Relaxed structures from a DFT study of these cases:
- a 2-atom Re cluster on Al(111)
- a single Re adatom on Al(111)
- a 3-atom Re cluster on Al(111)
- a 4-atom Re cluster on Al(111)
- a 5-atom Re cluster on Al(111)
- a 6-atom Re cluster on Al(111)

They can include metastable forms and reference structures, such as a clean host or a free molecule. Learned potentials proposed many of the starting structures, and made any amorphous part.

A slab (Al64Re4), relaxed in r2SCAN+rVV10 with the first 32 atoms held:
68
Lattice="11.284 0 0 5.642 9.7722 0 0 0 25.4" pbc="T T F"
Al 1.41 0.814 2
Al 4.232 0.814 2
Al 7.052 0.814 2
Al 9.874 0.814 2
Al 2.821 3.257 2
Al 5.642 3.257 2
Al 8.463 3.257 2
Al 11.284 3.257 2
Al 4.232 5.7 2
Al 7.052 5.7 2
Al 9.874 5.7 2
Al 12.694 5.7 2
Al 5.642 8.143 2
Al 8.463 8.143 2
Al 11.284 8.143 2
Al 14.105 8.143 2
Al 2.821 1.629 4.303
Al 5.642 1.629 4.303
Al 8.463 1.629 4.303
Al 11.284 1.629 4.303
Al 4.232 4.072 4.303
Al 7.052 4.072 4.303
Al 9.874 4.072 4.303
Al 12.694 4.072 4.303
Al 5.642 6.515 4.303
Al 8.463 6.515 4.303
Al 11.284 6.515 4.303
Al 14.105 6.515 4.303
Al 7.052 8.958 4.303
Al 9.874 8.958 4.303
Al 12.694 8.958 4.303
Al 15.516 8.958 4.303
Al 4.104 2.446 6.484
Al 7.145 2.365 6.523
Al 11.288 4.893 6.539
Al 14.114 4.948 6.468
Al 4.305 7.364 6.494
Al 0.08 0.026 6.627
Al 1.45 2.422 6.598
Al 9.919 2.486 6.612
Al 8.419 4.854 6.58
Al 7.025 7.249 6.64
Al 9.89 7.307 6.582
Al 8.444 9.682 6.555
Al 14.241 9.731 6.59
Al 12.74 7.404 6.676
Al 5.589 0.021 6.816
Al 5.718 4.587 7.207
Re 5.541 2.081 8.488
Re 2.803 3.48 8.633
Al 3.992 5.999 8.631
Al 9.853 5.434 8.843
Al 9.999 0.999 8.91
Al 11.462 3.222 8.868
Al 12.615 5.613 8.945
Al 8.562 8.145 8.867
Al 7.376 0.366 9.04
Al 11.304 7.827 8.993
Al 5.735 8.448 9.039
Al 1.999 1.001 9.064
Al 7.756 3.277 9.063
Al 7.217 5.947 9.292
Re 5.385 4.309 9.85
Al 4.591 0.168 9.987
Al 13.984 7.811 10.064
Re 3.86 2.523 10.55
Al 3.049 4.983 10.994
Al 5.173 6.679 10.955

A slab (Al64Re4), relaxed in RPBE with the first 32 atoms held:
68
Lattice="11.4993 0 0 5.7497 9.9587 0 0 0 25.8846" pbc="T T F"
Al 1.437 0.83 2.038
Al 4.313 0.83 2.038
Al 7.187 0.83 2.038
Al 10.062 0.83 2.038
Al 2.875 3.319 2.038
Al 5.75 3.319 2.038
Al 8.624 3.319 2.038
Al 11.499 3.319 2.038
Al 4.313 5.809 2.038
Al 7.187 5.809 2.038
Al 10.062 5.809 2.038
Al 12.936 5.809 2.038
Al 5.75 8.298 2.038
Al 8.625 8.298 2.038
Al 11.499 8.298 2.038
Al 14.374 8.298 2.038
Al 2.875 1.66 4.385
Al 5.75 1.66 4.385
Al 8.625 1.66 4.385
Al 11.499 1.66 4.385
Al 4.313 4.15 4.385
Al 7.187 4.15 4.385
Al 10.062 4.15 4.385
Al 12.936 4.15 4.385
Al 5.75 6.639 4.385
Al 8.625 6.639 4.385
Al 11.499 6.639 4.385
Al 14.374 6.639 4.385
Al 7.187 9.129 4.385
Al 10.062 9.129 4.385
Al 12.936 9.129 4.385
Al 15.812 9.129 4.385
Al 7.297 2.401 6.635
Al 4.179 2.503 6.591
Al 11.514 4.989 6.646
Al 14.381 5.039 6.572
Al 4.388 7.506 6.602
Al 0.083 0.036 6.741
Al 1.488 2.464 6.709
Al 10.116 2.539 6.723
Al 8.585 4.947 6.681
Al 10.082 7.44 6.693
Al 8.603 9.858 6.659
Al 14.523 9.904 6.711
Al 7.154 7.382 6.75
Al 12.984 7.551 6.799
Al 5.671 0.022 6.93
Al 5.859 4.655 7.328
Re 5.643 2.115 8.613
Al 4.081 6.093 8.743
Re 2.87 3.544 8.777
Al 11.714 3.26 9.011
Al 10.052 5.483 8.981
Al 8.727 8.298 9.009
Al 10.164 1.038 9.059
Al 12.873 5.705 9.124
Al 11.519 7.94 9.148
Al 7.51 0.393 9.16
Al 2.147 1.012 9.195
Al 7.887 3.323 9.235
Al 5.849 8.658 9.207
Al 7.377 6.053 9.442
Re 5.5 4.405 9.98
Al 4.721 0.152 10.144
Al 14.309 8.015 10.105
Re 3.986 2.562 10.684
Al 5.269 6.806 11.098
Al 3.14 5.04 11.177

A slab (Al64Re4), relaxed in PBEsol with the first 32 atoms held:
68
Lattice="11.3542 0 0 5.6771 9.833 0 0 0 25.558" pbc="T T F"
Al 1.419 0.819 2.012
Al 4.258 0.819 2.012
Al 7.096 0.819 2.012
Al 9.935 0.819 2.012
Al 2.838 3.277 2.012
Al 5.677 3.277 2.012
Al 8.516 3.277 2.012
Al 11.354 3.277 2.012
Al 4.258 5.735 2.012
Al 7.096 5.735 2.012
Al 9.935 5.735 2.012
Al 12.773 5.735 2.012
Al 5.677 8.194 2.012
Al 8.516 8.194 2.012
Al 11.354 8.194 2.012
Al 14.193 8.194 2.012
Al 2.838 1.639 4.33
Al 5.677 1.639 4.33
Al 8.516 1.639 4.33
Al 11.354 1.639 4.33
Al 4.258 4.097 4.33
Al 7.096 4.097 4.33
Al 9.935 4.097 4.33
Al 12.773 4.097 4.33
Al 5.677 6.556 4.33
Al 8.516 6.556 4.33
Al 11.354 6.556 4.33
Al 14.193 6.556 4.33
Al 7.096 9.014 4.33
Al 9.935 9.014 4.33
Al 12.773 9.014 4.33
Al 15.613 9.014 4.33
Al 4.112 2.47 6.503
Al 14.191 4.977 6.486
Al 4.333 7.415 6.529
Al 1.457 2.431 6.634
Al 7.206 2.366 6.551
Al 8.482 4.882 6.607
Al 11.369 4.923 6.575
Al 9.959 7.346 6.612
Al 8.497 9.738 6.595
Al 14.338 9.779 6.639
Al 0.081 0.034 6.663
Al 9.984 2.505 6.657
Al 7.067 7.29 6.671
Al 12.824 7.449 6.711
Al 5.602 0.023 6.836
Al 5.781 4.593 7.21
Re 5.561 2.097 8.491
Al 4.03 5.99 8.627
Re 2.831 3.503 8.655
Al 11.561 3.224 8.918
Al 9.932 5.435 8.884
Al 8.632 8.182 8.907
Al 7.397 0.421 9.047
Al 10.035 1.011 8.97
Al 12.713 5.637 9.037
Al 11.405 7.857 9.027
Al 2.086 1.004 9.116
Al 7.796 3.276 9.115
Al 5.795 8.543 9.095
Al 7.278 5.969 9.302
Re 5.433 4.336 9.845
Al 14.226 7.999 9.861
Al 4.654 0.155 9.993
Re 3.923 2.519 10.537
Al 3.108 4.954 11.032
Al 5.207 6.699 10.952

A slab (Al64Re5, net moment 0.2 μB), relaxed in r2SCAN+rVV10 with the first 32 atoms held:
69
Lattice="11.284 0 0 5.642 9.7722 0 0 0 25.4" pbc="T T F"
Al 1.41 0.814 2
Al 4.232 0.814 2
Al 7.052 0.814 2
Al 9.874 0.814 2
Al 2.821 3.257 2
Al 5.642 3.257 2
Al 8.463 3.257 2
Al 11.284 3.257 2
Al 4.232 5.7 2
Al 7.052 5.7 2
Al 9.874 5.7 2
Al 12.694 5.7 2
Al 5.642 8.143 2
Al 8.463 8.143 2
Al 11.284 8.143 2
Al 14.105 8.143 2
Al 2.821 1.629 4.303
Al 5.642 1.629 4.303
Al 8.463 1.629 4.303
Al 11.284 1.629 4.303
Al 4.232 4.072 4.303
Al 7.052 4.072 4.303
Al 9.874 4.072 4.303
Al 12.694 4.072 4.303
Al 5.642 6.515 4.303
Al 8.463 6.515 4.303
Al 11.284 6.515 4.303
Al 14.105 6.515 4.303
Al 7.052 8.958 4.303
Al 9.874 8.958 4.303
Al 12.694 8.958 4.303
Al 15.516 8.958 4.303
Al 12.708 7.255 6.449
Al 5.632 0.045 6.49
Al 8.514 0.045 6.469
Al 9.801 7.264 6.541
Al 12.673 2.442 6.599
Al 4.247 2.46 6.643
Al 7.056 2.532 6.566
Al 2.843 4.876 6.648
Al 8.482 4.881 6.619
Al 4.278 7.296 6.558
Al 8.445 9.752 6.641
Al 9.857 2.439 6.716
Al 5.653 4.88 6.696
Al 11.258 4.898 6.68
Al 7.054 7.33 6.688
Al 16.902 9.761 6.69
Al 11.254 8.122 8.507
Al 7.109 0.916 8.611
Al 13.976 8.218 8.584
Al 1.399 0.824 8.948
Al 4.202 0.813 8.943
Al 2.847 3.208 8.926
Al 11.27 3.296 9.003
Al 4.321 5.644 9.039
Al 12.782 5.56 9.038
Al 7.184 5.675 8.987
Al 8.521 3.333 9.12
Al 5.653 8.105 9.065
Al 8.421 8.136 9.139
Al 5.68 3.271 9.209
Al 9.942 0.822 9.288
Al 10.132 6.032 10.08
Re 12.422 7.495 10.64
Re 14.971 7.536 10.652
Re 10.401 8.781 10.735
Re 13.64 9.682 10.745
Re 5.938 1.152 10.803

A slab (Al64Re5), relaxed in r2SCAN+rVV10 with the first 32 atoms held:
69
Lattice="11.284 0 0 5.642 9.7722 0 0 0 25.4" pbc="T T F"
Al 1.41 0.814 2
Al 4.232 0.814 2
Al 7.052 0.814 2
Al 9.874 0.814 2
Al 2.821 3.257 2
Al 5.642 3.257 2
Al 8.463 3.257 2
Al 11.284 3.257 2
Al 4.232 5.7 2
Al 7.052 5.7 2
Al 9.874 5.7 2
Al 12.694 5.7 2
Al 5.642 8.143 2
Al 8.463 8.143 2
Al 11.284 8.143 2
Al 14.105 8.143 2
Al 2.821 1.629 4.303
Al 5.642 1.629 4.303
Al 8.463 1.629 4.303
Al 11.284 1.629 4.303
Al 4.232 4.072 4.303
Al 7.052 4.072 4.303
Al 9.874 4.072 4.303
Al 12.694 4.072 4.303
Al 5.642 6.515 4.303
Al 8.463 6.515 4.303
Al 11.284 6.515 4.303
Al 14.105 6.515 4.303
Al 7.052 8.958 4.303
Al 9.874 8.958 4.303
Al 12.694 8.958 4.303
Al 15.516 8.958 4.303
Al 9.897 2.417 6.424
Al 6.931 2.591 6.476
Al 5.62 5.025 6.536
Al 11.417 4.965 6.543
Al 5.684 9.666 6.477
Al 11.151 9.711 6.545
Al 4.198 2.388 6.556
Al 9.889 7.275 6.621
Al 15.451 7.389 6.584
Al 2.891 4.832 6.653
Al 7.12 7.263 6.7
Al 12.724 7.364 6.686
Al 8.386 9.696 6.676
Al 1.423 2.374 6.761
Al 8.551 4.863 7.071
Al 8.035 0.222 7.335
Re 5.712 1.557 8.541
Re 8.446 2.673 8.48
Al 10.323 0.85 8.601
Al 10.937 3.513 8.66
Al 5.459 6.538 8.895
Al 3.39 2.989 9.011
Al 6.26 4.026 9.126
Al 13.001 5.363 9.117
Al 14.322 7.774 9.127
Al 11.691 8.62 9.085
Al 6.917 8.801 9.097
Al 9.271 7.216 9.31
Al 3.608 0.28 9.53
Re 8.103 0.379 9.918
Al 8.857 4.716 10.119
Al 1.197 1.604 10.205
Re 9.948 2.308 10.748
Re 7.524 2.555 10.918
Al 16.083 9.415 10.862
Al 5.76 0.655 11.082
Al 11.713 4.157 11.126

A slab (Al64Re5, net moment 0.3 μB), relaxed in r2SCAN+rVV10 with the first 32 atoms held:
69
Lattice="11.284 0 0 5.642 9.7722 0 0 0 25.4" pbc="T T F"
Al 1.41 0.814 2
Al 4.232 0.814 2
Al 7.052 0.814 2
Al 9.874 0.814 2
Al 2.821 3.257 2
Al 5.642 3.257 2
Al 8.463 3.257 2
Al 11.284 3.257 2
Al 4.232 5.7 2
Al 7.052 5.7 2
Al 9.874 5.7 2
Al 12.694 5.7 2
Al 5.642 8.143 2
Al 8.463 8.143 2
Al 11.284 8.143 2
Al 14.105 8.143 2
Al 2.821 1.629 4.303
Al 5.642 1.629 4.303
Al 8.463 1.629 4.303
Al 11.284 1.629 4.303
Al 4.232 4.072 4.303
Al 7.052 4.072 4.303
Al 9.874 4.072 4.303
Al 12.694 4.072 4.303
Al 5.642 6.515 4.303
Al 8.463 6.515 4.303
Al 11.284 6.515 4.303
Al 14.105 6.515 4.303
Al 7.052 8.958 4.303
Al 9.874 8.958 4.303
Al 12.694 8.958 4.303
Al 15.516 8.958 4.303
Al 6.996 2.484 6.545
Al 9.868 2.5 6.522
Al 5.713 9.739 6.517
Al 8.46 9.715 6.547
Al 14.094 9.751 6.509
Al 8.445 4.908 6.63
Al 11.275 4.882 6.62
Al 14.095 4.901 6.557
Al 4.259 7.314 6.614
Al 9.867 7.328 6.646
Al 12.685 7.353 6.593
Al 11.206 9.751 6.551
Al 4.209 2.438 6.651
Al 5.635 4.864 6.653
Al 7.079 7.326 6.659
Al 1.397 2.393 6.753
Al 6.998 0.769 8.608
Al 9.955 0.795 8.56
Al 3.074 1.088 8.914
Al 8.395 3.303 8.903
Al 9.897 5.731 8.93
Al 12.692 5.784 8.892
Al 14.242 8.098 8.916
Al 2.726 3.602 8.96
Al 4.374 5.725 8.966
Al 7.12 5.76 8.983
Al 11.428 8.063 9.017
Al 11.276 3.338 9.14
Al 5.884 8.206 9.077
Al 5.307 2.901 9.324
Al 8.761 8.266 9.33
Re 5.082 0.31 10.221
Al 0.869 0.929 10.477
Re 9.736 1.968 10.735
Re 7.275 1.976 10.784
Re 13.04 9.385 10.827
Re 15.543 9.37 10.75

A slab (Al64Re5, net moment 0.3 μB), relaxed in r2SCAN+rVV10 with the first 32 atoms held:
69
Lattice="11.284 0 0 5.642 9.7722 0 0 0 25.4" pbc="T T F"
Al 1.41 0.814 2
Al 4.232 0.814 2
Al 7.052 0.814 2
Al 9.874 0.814 2
Al 2.821 3.257 2
Al 5.642 3.257 2
Al 8.463 3.257 2
Al 11.284 3.257 2
Al 4.232 5.7 2
Al 7.052 5.7 2
Al 9.874 5.7 2
Al 12.694 5.7 2
Al 5.642 8.143 2
Al 8.463 8.143 2
Al 11.284 8.143 2
Al 14.105 8.143 2
Al 2.821 1.629 4.303
Al 5.642 1.629 4.303
Al 8.463 1.629 4.303
Al 11.284 1.629 4.303
Al 4.232 4.072 4.303
Al 7.052 4.072 4.303
Al 9.874 4.072 4.303
Al 12.694 4.072 4.303
Al 5.642 6.515 4.303
Al 8.463 6.515 4.303
Al 11.284 6.515 4.303
Al 14.105 6.515 4.303
Al 7.052 8.958 4.303
Al 9.874 8.958 4.303
Al 12.694 8.958 4.303
Al 15.516 8.958 4.303
Al 4.187 2.41 6.523
Al 7.073 2.452 6.507
Al 5.641 4.968 6.519
Al 11.278 9.704 6.535
Al 0.005 0.002 6.632
Al 1.422 2.439 6.621
Al 9.854 2.421 6.592
Al 8.464 4.919 6.617
Al 11.278 4.865 6.556
Al 12.72 7.306 6.647
Al 4.276 7.354 6.552
Al 8.455 9.743 6.624
Al 14.162 9.711 6.566
Al 9.901 7.331 6.657
Al 7.038 7.354 6.67
Al 2.875 4.896 6.763
Al 7.104 0.807 8.596
Al 5.606 3.353 8.566
Al 4.225 0.737 8.89
Al 1.378 0.815 8.922
Al 11.216 3.205 8.893
Al 8.432 3.386 8.918
Al 14.48 6.929 8.938
Al 9.875 0.981 9.022
Al 12.429 5.44 8.964
Al 9.775 5.799 8.966
Al 8.399 8.169 8.981
Al 6.884 5.868 9.095
Al 2.758 3.214 9.161
Al 5.389 8.333 9.222
Al 11.745 8.026 9.27
Re 14.1 9.105 10.167
Al 4.414 5.141 10.54
Re 4.723 2.538 10.74
Re 5.933 0.394 10.767
Re 7.918 1.683 10.822
Re 6.695 3.868 10.759

A slab (Al64Re5, net moment 1.2 μB), relaxed in r2SCAN+rVV10 with the first 32 atoms held:
69
Lattice="11.284 0 0 5.642 9.7722 0 0 0 25.4" pbc="T T F"
Al 1.41 0.814 2
Al 4.232 0.814 2
Al 7.052 0.814 2
Al 9.874 0.814 2
Al 2.821 3.257 2
Al 5.642 3.257 2
Al 8.463 3.257 2
Al 11.284 3.257 2
Al 4.232 5.7 2
Al 7.052 5.7 2
Al 9.874 5.7 2
Al 12.694 5.7 2
Al 5.642 8.143 2
Al 8.463 8.143 2
Al 11.284 8.143 2
Al 14.105 8.143 2
Al 2.821 1.629 4.303
Al 5.642 1.629 4.303
Al 8.463 1.629 4.303
Al 11.284 1.629 4.303
Al 4.232 4.072 4.303
Al 7.052 4.072 4.303
Al 9.874 4.072 4.303
Al 12.694 4.072 4.303
Al 5.642 6.515 4.303
Al 8.463 6.515 4.303
Al 11.284 6.515 4.303
Al 14.105 6.515 4.303
Al 7.052 8.958 4.303
Al 9.874 8.958 4.303
Al 12.694 8.958 4.303
Al 15.516 8.958 4.303
Al 11.241 0.003 6.547
Al 12.671 2.512 6.527
Al 8.524 9.725 6.468
Al 7 2.444 6.627
Al 4.214 2.48 6.614
Al 9.847 2.477 6.632
Al 5.594 4.851 6.601
Al 8.427 4.872 6.589
Al 11.26 4.908 6.615
Al 14.073 4.893 6.62
Al 7.013 7.3 6.565
Al 9.903 7.298 6.595
Al 11.367 9.725 6.551
Al 14.134 9.767 6.646
Al 12.724 7.348 6.659
Al 15.49 7.328 6.654
Al 1.545 0.744 8.533
Al 4.348 0.656 8.659
Al 8.412 7.991 8.813
Al 7.129 0.819 8.945
Al 8.307 3.284 8.934
Al 4.183 5.629 8.923
Al 6.937 5.567 8.903
Al 12.704 5.82 8.944
Al 9.981 1.088 9.036
Al 11.137 3.496 8.996
Al 9.817 5.759 8.962
Al 5.65 7.982 8.96
Al 2.567 3.356 9.053
Al 11.374 8.14 9.08
Al 14.231 8.212 9.243
Al 5.361 3.106 9.443
Re 12.218 1.797 10.615
Re 3.451 1.636 10.74
Re 7.127 9.222 10.725
Re 9.588 9.039 10.794
Re 16.037 9.295 10.874

A slab (Al64Re5, net moment 0.8 μB), relaxed in r2SCAN+rVV10 with the first 32 atoms held:
69
Lattice="11.284 0 0 5.642 9.7722 0 0 0 25.4" pbc="T T F"
Al 1.41 0.814 2
Al 4.232 0.814 2
Al 7.052 0.814 2
Al 9.874 0.814 2
Al 2.821 3.257 2
Al 5.642 3.257 2
Al 8.463 3.257 2
Al 11.284 3.257 2
Al 4.232 5.7 2
Al 7.052 5.7 2
Al 9.874 5.7 2
Al 12.694 5.7 2
Al 5.642 8.143 2
Al 8.463 8.143 2
Al 11.284 8.143 2
Al 14.105 8.143 2
Al 2.821 1.629 4.303
Al 5.642 1.629 4.303
Al 8.463 1.629 4.303
Al 11.284 1.629 4.303
Al 4.232 4.072 4.303
Al 7.052 4.072 4.303
Al 9.874 4.072 4.303
Al 12.694 4.072 4.303
Al 5.642 6.515 4.303
Al 8.463 6.515 4.303
Al 11.284 6.515 4.303
Al 14.105 6.515 4.303
Al 7.052 8.958 4.303
Al 9.874 8.958 4.303
Al 12.694 8.958 4.303
Al 15.516 8.958 4.303
Al 6.993 2.408 6.546
Al 15.492 7.317 6.546
Al 2.854 0.017 6.613
Al 1.425 2.421 6.598
Al 9.885 2.422 6.561
Al 5.632 4.898 6.579
Al 8.452 4.909 6.558
Al 11.275 4.88 6.604
Al 14.055 4.878 6.597
Al 12.662 7.29 6.598
Al 7.053 7.356 6.573
Al 9.863 7.354 6.599
Al 5.666 9.758 6.572
Al 14.108 9.76 6.584
Al 5.627 0.011 6.678
Al 4.229 2.424 6.671
Al 8.288 3.171 8.699
Al 11.339 3.13 8.85
Al 9.798 5.811 8.849
Al 10.017 0.636 8.876
Al 2.799 3.272 8.928
Al 4.105 5.757 8.855
Al 6.968 5.904 8.876
Al 14.092 8.005 8.856
Al 11.291 8.121 8.927
Al 5.678 8.161 8.856
Al 7.265 0.552 8.978
Al 1.584 0.821 8.99
Al 5.505 3.56 8.95
Al 8.556 8.279 8.996
Al 12.573 5.629 9.211
Al 4.584 1.014 9.586
Re 6.759 2.289 10.629
Re 9.583 2.377 10.702
Re 8.269 4.684 10.713
Re 10.717 4.555 10.818
Re 8.087 3.048 12.411

A slab (Al64Re5, net moment 1.2 μB), relaxed in RPBE with the first 32 atoms held:
69
Lattice="11.4993 0 0 5.7497 9.9587 0 0 0 25.8846" pbc="T T F"
Al 1.437 0.83 2.038
Al 4.313 0.83 2.038
Al 7.187 0.83 2.038
Al 10.062 0.83 2.038
Al 2.875 3.319 2.038
Al 5.75 3.319 2.038
Al 8.624 3.319 2.038
Al 11.499 3.319 2.038
Al 4.313 5.809 2.038
Al 7.187 5.809 2.038
Al 10.062 5.809 2.038
Al 12.936 5.809 2.038
Al 5.75 8.298 2.038
Al 8.625 8.298 2.038
Al 11.499 8.298 2.038
Al 14.374 8.298 2.038
Al 2.875 1.66 4.385
Al 5.75 1.66 4.385
Al 8.625 1.66 4.385
Al 11.499 1.66 4.385
Al 4.313 4.15 4.385
Al 7.187 4.15 4.385
Al 10.062 4.15 4.385
Al 12.936 4.15 4.385
Al 5.75 6.639 4.385
Al 8.625 6.639 4.385
Al 11.499 6.639 4.385
Al 14.374 6.639 4.385
Al 7.187 9.129 4.385
Al 10.062 9.129 4.385
Al 12.936 9.129 4.385
Al 15.812 9.129 4.385
Al 12.919 2.57 6.638
Al 8.706 9.907 6.583
Al 11.448 0.003 6.657
Al 4.3 2.541 6.746
Al 7.129 2.49 6.713
Al 10.036 2.525 6.745
Al 5.697 4.945 6.697
Al 8.577 4.967 6.691
Al 11.469 4.997 6.732
Al 14.336 4.992 6.723
Al 7.139 7.447 6.677
Al 10.094 7.438 6.712
Al 11.582 9.903 6.673
Al 12.958 7.489 6.777
Al 15.776 7.475 6.78
Al 14.406 9.942 6.756
Al 1.585 0.759 8.653
Al 4.435 0.672 8.828
Al 7.038 5.654 9.041
Al 8.555 8.137 8.976
Al 7.266 0.821 9.061
Al 8.415 3.329 9.07
Al 4.253 5.714 9.06
Al 9.976 5.871 9.096
Al 12.937 5.95 9.097
Al 5.728 8.115 9.145
Al 10.171 1.106 9.176
Al 11.297 3.585 9.189
Al 2.558 3.448 9.253
Al 11.591 8.295 9.33
Al 14.495 8.367 9.47
Al 5.382 3.157 9.75
Re 12.418 1.804 10.757
Re 3.452 1.652 10.918
Re 7.237 9.394 10.885
Re 9.727 9.232 10.986
Re 16.346 9.507 11.06

A slab (Al64Re5), relaxed in PBEsol with the first 32 atoms held:
69
Lattice="11.3542 0 0 5.6771 9.833 0 0 0 25.558" pbc="T T F"
Al 1.419 0.819 2.012
Al 4.258 0.819 2.012
Al 7.096 0.819 2.012
Al 9.935 0.819 2.012
Al 2.838 3.277 2.012
Al 5.677 3.277 2.012
Al 8.516 3.277 2.012
Al 11.354 3.277 2.012
Al 4.258 5.735 2.012
Al 7.096 5.735 2.012
Al 9.935 5.735 2.012
Al 12.773 5.735 2.012
Al 5.677 8.194 2.012
Al 8.516 8.194 2.012
Al 11.354 8.194 2.012
Al 14.193 8.194 2.012
Al 2.838 1.639 4.33
Al 5.677 1.639 4.33
Al 8.516 1.639 4.33
Al 11.354 1.639 4.33
Al 4.258 4.097 4.33
Al 7.096 4.097 4.33
Al 9.935 4.097 4.33
Al 12.773 4.097 4.33
Al 5.677 6.556 4.33
Al 8.516 6.556 4.33
Al 11.354 6.556 4.33
Al 14.193 6.556 4.33
Al 7.096 9.014 4.33
Al 9.935 9.014 4.33
Al 12.773 9.014 4.33
Al 15.613 9.014 4.33
Al 12.737 2.567 6.513
Al 8.552 9.765 6.539
Al 0.011 0.003 6.619
Al 7.03 2.458 6.631
Al 9.889 2.491 6.631
Al 5.612 4.863 6.629
Al 8.478 4.911 6.616
Al 7.044 7.324 6.573
Al 9.986 7.356 6.626
Al 11.435 9.788 6.588
Al 4.21 2.471 6.685
Al 11.334 4.948 6.658
Al 14.164 4.917 6.654
Al 12.804 7.399 6.716
Al 15.574 7.387 6.674
Al 14.225 9.81 6.674
Al 1.71 1.152 8.66
Al 4.393 0.539 8.771
Al 8.451 7.978 8.819
Al 7.14 0.815 8.931
Al 6.93 5.536 8.947
Al 9.966 0.982 8.982
Al 8.349 3.276 8.964
Al 11.159 3.447 9.001
Al 4.162 5.663 8.976
Al 9.871 5.767 8.993
Al 12.771 5.838 8.989
Al 5.652 8.002 8.979
Al 11.482 8.141 9.237
Al 14.287 8.269 9.327
Al 4.852 3.084 9.541
Al 2.161 3.717 10.369
Re 7.18 9.296 10.572
Re 3.202 1.427 10.733
Re 11.782 1.694 10.726
Re 9.611 8.968 10.89
Re 16.142 9.397 10.951

A slab (Al64Re5, net moment 0.4 μB), relaxed in RPBE with the first 32 atoms held:
69
Lattice="11.4993 0 0 5.7497 9.9587 0 0 0 25.8846" pbc="T T F"
Al 1.437 0.83 2.038
Al 4.313 0.83 2.038
Al 7.187 0.83 2.038
Al 10.062 0.83 2.038
Al 2.875 3.319 2.038
Al 5.75 3.319 2.038
Al 8.624 3.319 2.038
Al 11.499 3.319 2.038
Al 4.313 5.809 2.038
Al 7.187 5.809 2.038
Al 10.062 5.809 2.038
Al 12.936 5.809 2.038
Al 5.75 8.298 2.038
Al 8.625 8.298 2.038
Al 11.499 8.298 2.038
Al 14.374 8.298 2.038
Al 2.875 1.66 4.385
Al 5.75 1.66 4.385
Al 8.625 1.66 4.385
Al 11.499 1.66 4.385
Al 4.313 4.15 4.385
Al 7.187 4.15 4.385
Al 10.062 4.15 4.385
Al 12.936 4.15 4.385
Al 5.75 6.639 4.385
Al 8.625 6.639 4.385
Al 11.499 6.639 4.385
Al 14.374 6.639 4.385
Al 7.187 9.129 4.385
Al 10.062 9.129 4.385
Al 12.936 9.129 4.385
Al 15.812 9.129 4.385
Al 15.785 7.455 6.646
Al 2.91 0.018 6.709
Al 7.118 2.45 6.651
Al 1.455 2.469 6.701
Al 10.084 2.473 6.679
Al 5.747 4.984 6.695
Al 8.623 5.01 6.676
Al 11.496 4.977 6.728
Al 14.323 4.971 6.695
Al 12.903 7.43 6.696
Al 7.191 7.494 6.679
Al 10.054 7.496 6.702
Al 5.774 9.948 6.678
Al 14.375 9.956 6.699
Al 5.736 0.017 6.798
Al 4.315 2.467 6.792
Al 8.426 3.219 8.829
Al 10.23 0.641 9.05
Al 11.57 3.182 9.015
Al 4.166 5.865 8.981
Al 9.985 5.938 9.014
Al 7.104 6.037 9.05
Al 14.35 8.144 8.982
Al 5.787 8.318 8.98
Al 1.655 0.842 9.121
Al 2.852 3.338 9.054
Al 5.594 3.65 9.134
Al 11.508 8.276 9.054
Al 8.743 8.468 9.126
Al 7.416 0.537 9.16
Al 12.799 5.729 9.395
Al 4.703 1.048 9.801
Re 6.894 2.333 10.79
Re 9.756 2.443 10.865
Re 8.439 4.753 10.876
Re 10.907 4.635 10.992
Re 8.232 3.099 12.597

A slab (Al64Re5), relaxed in PBEsol with the first 32 atoms held:
69
Lattice="11.3542 0 0 5.6771 9.833 0 0 0 25.558" pbc="T T F"
Al 1.419 0.819 2.012
Al 4.258 0.819 2.012
Al 7.096 0.819 2.012
Al 9.935 0.819 2.012
Al 2.838 3.277 2.012
Al 5.677 3.277 2.012
Al 8.516 3.277 2.012
Al 11.354 3.277 2.012
Al 4.258 5.735 2.012
Al 7.096 5.735 2.012
Al 9.935 5.735 2.012
Al 12.773 5.735 2.012
Al 5.677 8.194 2.012
Al 8.516 8.194 2.012
Al 11.354 8.194 2.012
Al 14.193 8.194 2.012
Al 2.838 1.639 4.33
Al 5.677 1.639 4.33
Al 8.516 1.639 4.33
Al 11.354 1.639 4.33
Al 4.258 4.097 4.33
Al 7.096 4.097 4.33
Al 9.935 4.097 4.33
Al 12.773 4.097 4.33
Al 5.677 6.556 4.33
Al 8.516 6.556 4.33
Al 11.354 6.556 4.33
Al 14.193 6.556 4.33
Al 7.096 9.014 4.33
Al 9.935 9.014 4.33
Al 12.773 9.014 4.33
Al 15.613 9.014 4.33
Al 2.874 0.018 6.649
Al 1.44 2.436 6.626
Al 7.027 2.418 6.569
Al 9.954 2.437 6.59
Al 5.669 4.927 6.611
Al 8.509 4.946 6.587
Al 11.351 4.914 6.636
Al 14.142 4.909 6.628
Al 12.741 7.336 6.628
Al 7.1 7.404 6.605
Al 9.928 7.405 6.627
Al 15.588 7.361 6.576
Al 5.705 9.821 6.604
Al 14.196 9.822 6.615
Al 5.664 0.012 6.72
Al 4.257 2.439 6.713
Al 8.331 3.186 8.708
Al 10.09 0.634 8.925
Al 11.421 3.152 8.885
Al 4.124 5.793 8.893
Al 9.868 5.856 8.885
Al 7.01 5.951 8.924
Al 14.177 8.049 8.893
Al 5.718 8.214 8.898
Al 7.321 0.546 9.026
Al 1.611 0.829 9.038
Al 2.817 3.292 8.971
Al 5.535 3.595 9
Al 11.361 8.174 8.971
Al 8.62 8.341 9.044
Al 12.651 5.664 9.268
Al 4.644 1.037 9.657
Re 6.827 2.317 10.652
Re 9.647 2.412 10.712
Re 8.34 4.707 10.723
Re 10.779 4.58 10.844
Re 8.157 3.078 12.427
